When rutile-type TiO2 with 2 Sc and 1 W substituted on the Ti sublattice per 16-formula-unit cell (lowest-energy arrangement identified, zero stress, space group Cm (No. 8), axes of the ideal rutile cell with a ≤ b) is calculated with PBEsol on r²SCAN+rVV10 geometries (remark: not checked against measurements; the rutile cell can't hold a distortion that may lower it), the mean Born effective charge of Ti along a is 6.07 e, the mean Born effective charge of Ti along b is 6.07 e, the mean Born effective charge of Ti along c is 7.42 e, the mean Born effective charge of W along a is 8.46 e, the mean Born effective charge of W along b is 8.46 e and the mean Born effective charge of W along c is 8.81 e.
When SiMe3Cl adsorbed on β-Si3N4(10-10) with 4.5 NH2 and 4.5 NH per nm² (coverage 0.76 per nm², intact) is calculated with r²SCAN+rVV10, the deformation energy of the surface is 0.02 eV, the deformation energy of the adsorbate is 0.01 eV, the interaction energy of the deformed adsorbate and surface is -0.63 eV and the nonlocal dispersion term of the adsorption energy is -0.37 eV.
When the band of the O-H stretch of OH bonded to Zr (the 2nd highest in wavenumber of 3 such; one mode per cell) at the reacting site before the step Zr-O-H* + HfCl4 → Zr-O-HfCl3* + HCl (earlier: ZrCl4 binds at O-H and loses Cl as HCl, then H2O replaces the grafted group's Cl with OH, releasing HCl (three times)) on α-cristobalite SiO2(101) slab bearing 4.9 single silanols (≡Si-OH) per square nanometer of surface (A_cell = 1.6 nm²) is calculated with r²SCAN+rVV10 (remark: not checked against measurements), the infrared intensity (per cell, field normal to the surface) is 0.2 km/mol.
When O on N's site with added H near the interface of Al2O3 on GaN(0001) (4.1 Å into the GaN from interface 1, the Ga face, (0001), of GaN against Al2O3) is calculated with HISS (remark: one site in one model; a metastable level in HSE06; the passivant doesn't stay bonded at the defect; the same calculation in HSE06 missed its lab check), the transition level above valence band of GaN (+1/0) is 1.55 eV.
We ran rev-vdW-DF2 on an ordered monolayer of the carboxylic acid C13H26O2 (R-COOH → RCOO* + ½ H2, R = dodecyl) on bare WC(0001), ending in W (5.47 molecules per nm², 2 per cell) (remark: not checked against measurements; a carboxylate has bent over, and binds through its carbon too) and found that its reaction energy per molecule (from the uncoated surface and the gas, negative if favourable) is -3.07 eV and its reaction energy per area (from the uncoated surface and the gas, negative if favourable) is -16.8 eV/nm².
When a missing O atom paired with interstitial H in cuprite (Cu2O) (in the q = +1 charge state) is calculated with DFT (r2SCAN) (remark: such values missed their lab check, which had only other elements; the H fills the vacancy), the initial-state Cu 2p binding-energy shift from the perfect crystal (mean over 4 atoms 1.6 Å from the defect's centre) is 0.95 eV, the initial-state Cu 2p binding-energy shift from the perfect crystal (one atom 3.4 Å from the defect's centre) is 0.69 eV, the initial-state Cu 2p binding-energy shift from the perfect crystal (mean over 8 atoms 3.5 Å from the defect's centre, the lower in value of 2 sorts there) is 0.68 eV and the initial-state Cu 2p binding-energy shift from the perfect crystal (mean over 2 atoms 3.5 Å from the defect's centre, the higher in value of 2 sorts there) is 0.71 eV.
When B on C's site next to Mg on Si's site in 4H-SiC (space group P63mc) (on the quasi-cubic site of C and the quasi-cubic site of Si, net spin 1 μB at charge +2 and 2 μB at charge +1) is calculated with DFT (r2SCAN) (remark: it has rearranged away from the named sites; one charge is never the lowest (negative U); the same atoms are lower as another defect; such energies were too low in their lab check), the vertical emission energy if radiative (electron capture at charge +2) is 1.04 eV, the vertical photoionization energy (electron release from charge +1) is 1.88 eV, the vertical emission energy if radiative (hole capture at charge +1) is 0.73 eV and the vertical photoionization energy (hole release from charge +2) is 1.57 eV.
We ran r²SCAN on HSE06 geometries on Cu incorporated on the La sublattice in hexagonal La2O3 (space group P-3m1, no. 164) (q = +1, S = 1/2, approximately C1 symmetry) (remark: a lower, rearranged state exists) and found that its net spin on all the Cu atoms is 0.00 electrons, its net spin on all the La atoms is -0.01 electrons and its net spin on all the O atoms is 1.01 electrons.
When N on Si's site near the interface of pseudomorphic Si0.75Ge0.25 on Si(001) (site with 4 bonded Si neighbours, 0.3 Å into Si from interface 1) is calculated with TASK (remark: one site in one model; shallow levels aren't counted), the stable charge with the Fermi level at the VBM of Si0.75Ge0.25 is 0.00 e and the stable charge with the Fermi level at the CBM of Si0.75Ge0.25 is -1 e.
When interstitial Zn in amorphous WO3 (charge q = +2, E_F − E_VBM = E_g/2, mean of the per-cell minimum-energy sites) is calculated with PBEsol on r²SCAN geometries (remark: not checked against measurements; a learned potential made the glass; the glass settled further in some cells), the solution energy (against bulk Zn) is -3.47 eV and the solution energy (against a free Zn atom) is -5.05 eV.
We ran hybrid DFT (HSE06) on C incorporated on the N sublattice paired with O on the N site in orthorhombic N2 O1 Si2 (space group Cmc21, no. 36) (charge +1, spin 1/2, about C1 symmetry, nucleus: C with 3 Si at 1.79 to 1.82 Å, part of the defect and with the most spin) and found that its isotropic ¹³C hyperfine coupling a is 61.7 MHz, its axial ¹³C hyperfine coupling b (A∥ = a + 2b) is 67.4 MHz, its net spin on the atom (in its Voronoi cell) is 0.797 electrons, its net s spin on the atom (in its PAW sphere) is 0.022 electrons and its net p spin on the atom (in its PAW sphere) is 0.377 electrons.
When Ta on Si's site in Ni2Si (space group Pnma) (rich limits set by the pure elements or spontaneous vacancies, ignoring other compounds) is calculated with PBEsol on r²SCAN geometries (remark: not checked against measurements), the solution energy (Ni-rich, Ta from bulk Ta) is -0.06 eV and the solution energy (Si-rich, Ta from bulk Ta) is 1.81 eV.